r2SCAN predicts that a (010)-oriented surface of hafnium niobium titanium carbide (HfNb₂TiC₄) (No. 12) (d_slab = 7.9 Å) (remark: doubtful: it includes the strain energy of another functional's geometry) has a surface energy of 3.47 J/m2.

r2SCAN gives CuPt-ordered Ga₀.₅Al₀.₅As (No. 160) a calculated smallest direct gap of 1.327 eV.

PBE+D3(BJ) predicts that ordered ReS₁.₅Se₀.₅ (No. 156) has an average volume per atom of 17.3 Å³/atom.

Experimentally, SnO (P4/nmm) has an ionisation energy of 4.65 eV (film, p-type, measured in air, photoelectron spectroscopy in air). HSE06@PBE predicts that a sheet of SnO (Pmn21) (1 layer) has an ionisation energy of 6.03 eV.

PBE predicts that PtNiGa2 (P4/mmm) has a DOS near EF (about ±0.2 eV) of 0.451 states/eV per atom and an average band velocity magnitude at EF of 6.544 10⁵ m/s.

r2SCAN predicts that the (10-10) surface of HfNbAlC (P-3m1) (5.5 Å film) (remark: doubtful: it includes the strain energy of another functional's geometry) has a surface energy of 2.54 J/m2.

PBE gives PtCuAl₄ intermetallic (No. 123) (remark: without LO-TO splitting) a highest optical phonon frequency at Γ of 312 1/cm.

r2SCAN+D3(BJ) predicts that lanthanum lutetium oxide (La₃LuO₆) (No. 8) (remark: doubtful) has a mh* (harmonic average over directions) of 2.902 m_0.

Experiment gives GaAs (F-43m) an ionisation energy of 5.4 eV. PBEsol gives a (112̄0)-oriented surface of 2H-gallium arsenide (d_slab = 6.0 Å) an ionisation energy of 5.34 eV.

r2SCAN predicts that the V_Cs⁰ defect in cesium tetrachloropalladate(II) (No. 123) (28-atom host supercell) has a calculated largest energy gap near the Fermi level of 2.056 eV and a calculated electronic gap between occupied and empty levels of 0.000 eV.

PBE predicts that the V_Sc⁰ defect (site 3 of 3) in yttrium scandium indium nitride (YSc₃InN₅) (No. 8) (30-atom host supercell) (remark: doubtful) has a total spin moment ms of the cell of 0.260 μ_B and a max. atomic spin moment ms of 0.046 μ_B.

PBE gives a (001)-oriented surface of huebnerite manganese tungstate (d_slab = 10.0 Å) a conduction band minimum below the vacuum level of 4.24 eV.

PBE predicts that the V_Te⁰ defect (next to 4 La and 1 Lu) in a sheet of lutetium lanthanum telluride (LuLaTe₆) (32-atom host supercell) (remark: doubtful) has a work function φ of 4.53 eV.

PBEsol+D3(BJ) gives the V_Cl⁰ defect in rock-salt sodium chloride (supercell of 54 atoms, under chlorine-rich conditions) a formation enthalpy of 5.38 eV.

PBE0+D3(BJ)-ATM predicts that a (112̄0)-oriented surface of scandium cadmium indium oxide (ScCdInO₄) (No. 160) (d_slab = 6.8 Å) has an ionisation energy of 6.86 eV.

PBEsol gives the (110) surface of Li2AgGe (Fm-3m) (6.6 Å film) a work function φ of 3.89 eV.

PBEsol predicts that zabuyelite (lithium carbonate) (No. 15) has a mean nearest-neighbour (NN) separation for oxygen of 1.295 Å.

PBE predicts that a (112̄0)-oriented surface of Pb₃Cd₂SeTe₄ (No. 166) (d_slab = 4.4 Å) has a conduction band minimum below the vacuum level of 3.63 eV.

rSCAN gives the Cu_Sb⁰ defect (4-fold site) in strontium copper antimonide (SrCu₂Sb₂) (No. 129) (30-atom supercell, referenced to the pure elements) (remark: doubtful: it includes the strain energy of another functional's geometry) a formation enthalpy of 0.42 eV.

PBEsol predicts that the Au_Ag defect (next to 12 Ag) in Ag₃Al₄ intermetallic (No. 139) (with 6.67% gold) has a DOS near EF (about ±0.4 eV) of 0.304 states/eV per atom.

PET-MAD-S 1.6 (machine-learned potential) predicts that the V_Se⁰ defect (site 1 of 5) in titanium platinum selenide (Ti₂Pt₃Se₁₀) (No. 164) (45-atom supercell, referenced to the pure elements) (remark: doubtful: it includes the strain energy of another functional's geometry) has a formation enthalpy of 2.04 eV.

PBE gives the V_Zr⁰ defect in hafnium zirconium titanium nitride (HfZr₂TiN₄) (No. 123) (32-atom supercell, referenced to the pure elements) a formation enthalpy of 3.15 eV.

LAK gives the Pb_In defect (site 1 of 3) in In₃Al₂As₄Sb (No. 1) (substitution level 1/9) (remark: doubtful: it includes the strain energy of another functional's geometry) a substitution energy E_sub of 1.50 eV.

RPBE gives a (112̄0)-oriented surface of ZnLa₂P₂Te (No. 187) (d_slab = 9.2 Å) a conduction band minimum below the vacuum level of 3.04 eV.